DFT results

At the r2SCAN meta-GGA level, a (110) slab of Al₃Zr₂ (approx. thickness: 9 Å, orientation: {210} (parent cubic basis), substitution: Ga for outermost Al) shows a density of electronic states g(E) within roughly 0.2 eV on either side of the Fermi level of 0.721 states/eV per atom.
At the vdW-DF2 level, ordered AlAs₀.₇₅Sb₀.₂₅ (I2₁2₁2₁) shows a theoretical largest Eg near the Fermi energy of 1.494 eV and a theoretical ε(lowest unoccupied) − ε(highest occupied) of 1.494 eV.
At the HSE06 hybrid DFT level, Mg substituting for In in Hf3Ti2In3 (P63/mcm) (8.33% Mg) shows a density of electronic states g(E) within roughly 0.4 eV on either side of the Fermi level of 0.776 states/eV per atom.
According to PET-OMat-S (machine-learned potential), the Va_Pt (q = 0) defect (site 1 of 4) in AuPt₉V₂ (P4/mmm) (24-atom cell, chemical potentials of the pure elements) has an E_form of 0.94 eV.